First-principles data

crystal; symmetry; case; theory; result
rhombohedral Al4BP4Sb; R3m; P = 3 GPa; PBEsol; density of states within about 0.2 eV of the Fermi level 0.134 states/eV per atom
tetragonal Au2Cu2SnBi; I4mm; -; MS1; volume 18.6 Å³ per atom